Within PBE, BaSb2O6 [P-31m] (+1.2% biaxial strain in the (0001) plane) is found to have a total energy per atom referenced to zero strain of 3.420 meV per atom and an average in-plane normal stress (+ tensile, − compressive) of 2.801 GPa.
Within PBEsol, GaAlAsSb [P3m1] (-2% biaxial strain in the (0001) plane) is found to have a total energy per atom referenced to zero strain of 9.684 meV per atom and an average in-plane normal stress (+ tensile, − compressive) of -3.022 GPa.
Within PBE, cubic SrTiO3 [No. 221] (+2.4% biaxial strain in the (001) plane) is found to have a total energy per atom referenced to zero strain of 13.76 meV per atom and an average in-plane normal stress (+ tensile, − compressive) of 7.410 GPa.
YSc4In3N8 [No. 6] (-2% biaxial strain in the (001) plane) was studied in MACE-MPA-0 (machine-learned potential), where its total energy per atom referenced to zero strain equals 12.42 meV per atom and its average in-plane normal stress (+ tensile, − compressive) equals -8.265 GPa.
InCu3O2 [R-3m] (+3.6% biaxial strain in the (0001) plane, other dimensions held) was studied in CHGNet 0.3.0 (machine-learned potential), where its total energy per atom referenced to zero strain equals 13.03 meV per atom and its average in-plane normal stress (+ tensile, − compressive) equals 3.671 GPa.
SnSiGe2 [R3m] (+3% biaxial strain in the (0001) plane) was studied in GFN1-xTB (tight binding), where its total energy per atom referenced to zero strain equals 15.90 meV per atom and its average in-plane normal stress (+ tensile, − compressive) equals 3.158 GPa.
Within PW91, CuGaAsBr [No. 24] (-1.5% uniaxial strain along [100]) is found to have a total energy per atom referenced to zero strain of 1.009 meV per atom and a uniaxial stress σ (positive in tension) of -0.477 GPa.
Within LDA, 2H-CrSe2 (+2% biaxial strain in the (0001) plane, other dimensions held) is found to have a total energy per atom referenced to zero strain of 10.03 meV per atom and an average in-plane normal stress (+ tensile, − compressive) of 4.332 GPa.
ordered Si0.5Ge0.25Sn0.25 [No. 156] (+2.25% uniaxial strain along [11-20]) was studied in PBE, where its total energy per atom referenced to zero strain equals 4.177 meV per atom and its uniaxial stress σ (positive in tension) equals 2.383 GPa.
Within GFN1-xTB (tight binding), ordered AlP0.25As0.75 [No. 25] (+0.75% biaxial strain in the (001) plane) is found to have a total energy per atom referenced to zero strain of 0.627 meV per atom and an average in-plane normal stress (+ tensile, − compressive) of 0.612 GPa.
Within PET-MAD-S 1.6 (machine-learned potential), NbRuO4 [No. 65] (+0.5% biaxial strain in the (010) plane) is found to have a total energy per atom referenced to zero strain of 1.064 meV per atom and an average in-plane normal stress (+ tensile, − compressive) of 2.961 GPa.
Within PET-OMat-S (machine-learned potential), BaYAgCuO5 [No. 99] (+0.5% biaxial strain in the (001) plane) is found to have a total energy per atom referenced to zero strain of 0.505 meV per atom and an average in-plane normal stress (+ tensile, − compressive) of 1.160 GPa.
Within PET-OMat-S (machine-learned potential), Au5Ag6In3 [No. 156] (-2.25% biaxial strain in the (0001) plane, other dimensions held) is found to have a total energy per atom referenced to zero strain of 10.89 meV per atom and an average in-plane normal stress (+ tensile, − compressive) of -4.399 GPa.
Within MACE-MPA-0 (machine-learned potential), TiGeSi2N4O2 [No. 1] (-1.2% uniaxial strain along [010]) is found to have a total energy per atom referenced to zero strain of 0.901 meV per atom and a uniaxial stress σ (positive in tension) of -1.762 GPa.
Ni3AuCu2Sn2 [No. 6] (+1.2% biaxial strain in the (001) plane) was studied in PET-OMat-S (machine-learned potential), where its total energy per atom referenced to zero strain equals 1.910 meV per atom and its average in-plane normal stress (+ tensile, − compressive) equals 1.815 GPa.
Within PBEsol, gray antimony (Sb) (+2.4% uniaxial strain along [0001], other dimensions held) is found to have a total energy per atom referenced to zero strain of 2.816 meV per atom and a uniaxial stress σ (positive in tension) of 1.240 GPa.